Calculated properties

With PW91, we obtain for Sc2Y2Al3N7 (Cm, No. 8) (remark: doubtful: it includes the strain energy of another functional's geometry) an enthalpy of formation of -1.6 eV/atom.
Calculations on Sc2InN3 (Immm, No. 71) with MACE-MPA-0 (machine-learned potential) yield a cell volume per atom of 12 Å^3/atom.
With GFN1-xTB (tight binding), we obtain for SnSi5C6 (P3m1) (-3% uniaxial strain along [0001]) a cell volume per atom of 11 Å^3/atom.
With optB88-vdW, we obtain for HfZrCl8 (P-1) (-1.2% biaxial strain in the (100) plane) (remark: doubtful) a reciprocal of the direction-averaged inverse hole effective mass of 1.803 m₀.
Calculations on a sheet of Hf2S2SeTe with GGA-PBEsol yield a work function φ of 4.9 eV.
With GGA-PBEsol, we obtain for ordered NiGe0.25Si0.75 (Pm, No. 6) an electronic DOS in a window of about ±0.2 eV centered on the Fermi energy of 0.271 states/eV per atom.
With GGA-PBEsol, we obtain for ordered Zr0.5Hf0.5O2 (P-4m2, No. 115) ((001)-plane biaxial strain: -2%) a cell volume per atom of 11 Å^3/atom.
Calculations on hexagonal MoP (-1.5% biaxial (0001) strain at constant perpendicular cell length) with PET-MAD-S 1.6 (machine-learned potential) yield a strain-induced change in total energy of 8.620 meV per atom and a ⟨σ∥⟩ (tension positive) of -6.557 GPa.
With GGA-PBE, we obtain for HfSi2O6 (C222, No. 21) (uniaxial strain ∥ [010]: -1%) a cell volume per atom of 17 Å^3/atom.
With GGA-PBE, we obtain for Ti3B2Si (P63/mmc) a calculated density of 4.067 g/cm3, an average nearest-neighbor distance of 2.299 Å, a lattice constant a of 3.146 Å, a cell parameter along the c axis of 18.42 Å and a B-site bond length averaged over the 6 nearest neighbours of 2.235 Å.
Calculations on LaAuO2 (R-3m, No. 166) (P = 10 GPa) with GGA-PBEsol yield a C11 of 195.5 GPa, a C12 of 110.1 GPa, a C13 of 125.2 GPa, a C33 of 255.7 GPa and a C44 of -6.87 GPa.
Calculations on ScBiFe2O6 (R3, No. 146) with r²SCAN (remark: doubtful: it includes the strain energy of another functional's geometry) yield an enthalpy of formation of -2.1 eV/atom.
Calculations on ordered SnS1.25Se0.75 (P3m1, No. 156) with PBE+D3(BJ) yield a cell volume per atom of 24 Å^3/atom.
Calculations on SnSi7C8 (P3m1) with PW91 yield a calculated VBM–CBM gap of 0.7 eV.
Calculations on MgZnO2 (P3m1) with PBEsol+D3 yield a total energy with respect to the P-3m1-ordered phase of -2.349 meV per atom.
Calculations on Li2VBiO6 (R3, No. 146) with GGA-PBE yield a calculated VBM–CBM gap of 1.2 eV.